Formula & Space group & Functional & Remark & Formation enthalpy [eV atom⁻¹] \\
\hline
TaRb$_{2}$SCl$_{5}$ & I4mm & N12 & doubtful: it includes the strain energy of another functional's geometry & -1.52 \\
strontium metatantalate & C2/m & DFT-HSE06 & doubtful: it includes the strain energy of another functional's geometry & -3.09 \\
Al$_{8}$NiCo$_{3}$ & Pm$\bar{3}$m & DFT-PBEsol & - & -0.32 \\
FeSeS & Pmn2$_{1}$ & DFT-r2SCAN & - & -0.40 \\
Ru3Pt & Pm-3m & RPA@PBEsol & doubtful: it includes the strain energy of another functional's geometry & 0.04 \\
CrCu$_{2}$S$_{4}$ & I$\bar{4}$2m & r2SCAN+rVV10 & - & -0.50 \\
MgIn2 & C2/c & DFT-PBEsol & - & -0.07 \\
ZrAuMg4 & P6/mmm & PET-OMAD-S (machine-learned potential) & - & -0.12 \\